Simulation summary

[DFT-PBEsol] ScInS2Se (P2/m): E_form = -0.99 eV atom⁻¹